DFT results

PBEsol+DMFT gives CrWMo2C2N2 (space group P-3m1) a largest persistent d-electron local moment in the paramagnet of 0.118 Bohr magnetons, a largest instantaneous d-electron local moment of 1.905 Bohr magnetons and a quasi-particle mass in units of the bare band mass of 1.152.

PBEsol+DMFT gives Ni12AlAgCu2 (space group P-1) (under biaxial strain of +3% in the (010) plane) a largest persistent d-electron local moment in the paramagnet of 0.340 Bohr magnetons, a largest instantaneous d-electron local moment of 1.024 Bohr magnetons and a quasi-particle mass in units of the bare band mass of 2.226.

HSE06+D3 predicts that C11H12FIN4O3 (space group P1) has a calculated smallest direct gap of 4.135 eV and a directionally averaged hole effective mass (harmonic mean) of 2.507 m0.

DFT-PBEsol gives MgPbZn2Se2S2 (space group Cm) a mass density of 5.363 g/cm^3, an average nearest-neighbor distance ⟨d_NN⟩ of 2.424 Å, a cell length a of 13.74 Å, a lattice constant b of 3.887 Å, a lattice parameter c of 6.878 Å and an interaxial angle β in the conventional cell of 100.0 °.

DFT-r2SCAN gives Ni7CoIn4 (space group P-6m2) a mean atomic volume of 13.8 Å³ per atom.

rev-vdW-DF2 predicts that YNiPb (space group P63/mmc) has an E_form of -0.44 eV atom⁻¹.

DFT-HSE06 predicts that Co2AgCu2In (space group P3m1) (remark: doubtful: it includes the strain energy of another functional's geometry) has an E_form of 0.12 eV atom⁻¹.

SG4 predicts that Pt7Al (space group Fm-3m) has an E_form of -0.34 eV atom⁻¹.

DFT-r2SCAN predicts that CdSiBr6 (space group R-3) has a polycrystalline shear modulus in the Voigt-Reuss-Hill approximation of 14.89 GPa, a Young's modulus E in the Hill approximation of 38.02 GPa, a C11 of 43.01 GPa, a C12 of 14.56 GPa and a C13 of 20.67 GPa.

PBEsol+SOC gives SrPtCu4 (space group P-6m2) a calculated E_g of 0.00 eV.

HSEsol predicts that carbon diselenide (space group P42/mnm) (shear strain of +1.5% between the [110] and [001] directions) has a m_e* of 1.20 m0.

DFT-PBEsol predicts that Sc4AlSeS2 (space group P2/m) has a density of states within about 0.2 eV of the Fermi energy of 0.444 states/eV per atom, a polycrystalline shear modulus in the Voigt-Reuss-Hill approximation of 47.22 GPa, a Young's modulus E in the Hill approximation of 120.4 GPa, a Poisson's ratio from the Hill-averaged bulk and shear moduli of 0.275, a longitudinal sound speed in the polycrystalline material of 6.256 km/s and a polycrystalline shear wave velocity of 3.486 km/s.

EAM (force field) gives Pd3Co (space group P63/mmc) a mean atomic volume of 14.0 Å³ per atom.

DFT-HSE06 gives ZrWS3Se (space group Pm) a calculated E_g of 0.00 eV.

DFT-HSE06 predicts that LiVPtZn (space group F-43m) has a cell length a of 5.967 Å, a mass density of 9.954 g/cm^3 and an average nearest-neighbor distance ⟨d_NN⟩ of 2.584 Å.

DFT-PBEsol predicts that Cs3AuGe4 (space group Pmmn) (-0.5% [010] uniaxial strain) has an energy relative to the unstrained structure of 0.066 meV/atom and a uniaxial normal stress (compression negative) of -0.108 GPa.